Calculations on monoclinic AuSb3O6 in P2/m (at 15 GPa) with TASK (remark: doubtful) yield an effective mass of electrons of 2.05 m_e.

Calculations on CoRuP2 in P21/m (+1% uniaxial strain along [010]) with r2SCAN yield a longest Co bond length in the first coordination shell of 2.916 Å and a mean transverse strain ε_trans of -0.268 %.

With r2SCAN, we obtain for rhombohedral SnLa4Mg3 in R-3m a ΔH_f of -0.3 eV per atom.

Calculations on orthorhombic InB6N4As3 in Imm2 with r2SCAN yield a ΔH_f of 0.0 eV per atom.

Calculations on rhombohedral AlCdSbTe in R3m with LDA yield a theoretical band gap E_g of 1.0 eV.

With r2SCAN, we obtain for monoclinic Hf2Ga2O7 in C2/m a ΔH_f of -2.8 eV per atom.

With HSE06, we obtain for Al2TaPO8 in Cmmm (at 6 GPa) an a of 6.069 Å, a cell length b of 6.157 Å, a c of 5.698 Å, a D_calc of 6.144 g/cc, a mean NN distance of 1.781 Å and a ⟨d⟩ from the Al site to its 6 NNs of 1.892 Å.

With PET-MAD-S 1.6 (machine-learned potential), we obtain for La2Rh3Cd in R-3m a Voigt–Reuss–Hill shear modulus of 32.17 GPa, an E_Hill of 87.46 GPa, a C11 of 147.9 GPa, a C12 of 47.89 GPa, a C13 of 97.98 GPa and a C33 of 199.9 GPa.